Simulation summary

Q: What does r2SCAN give for Rh2Si in Pnma (Co2Si-type phase, lattice parameters b < a < c, shear deformation in the (101)[010] system with relaxation of the other stresses) (remark: not checked against measurements)?
A: The engineering shear strain at the peak stress is 12.2 %.

Q: What does r2SCAN give for MoP in P-6m2 (WC-type structure, in shear on (0001) along [2-1-10], other stresses relaxed) (remark: not checked against measurements; in r2SCAN an instability sets in before the peak)?
A: The engineering shear strain at the peak stress is 28 %.

Q: What does RPBE give for GeTe in R3m (polar rhombohedral structure, in shear on (01-1-1) along [10-11], other stresses relaxed) (remark: not checked against measurements; the functionals may not fail in the same way; the crystal gives way abruptly)?
A: The engineering shear strain at the peak stress is 4.8 %.

Q: What does RPBE give for Al3Ru2 in I4/mmm (Os2Al3 structure, sheared on the (010) plane in the [100] direction, all other stresses zero) (remark: not checked against measurements; in r2SCAN an instability sets in before the peak)?
A: The engineering shear strain at the peak stress is 31.5 %.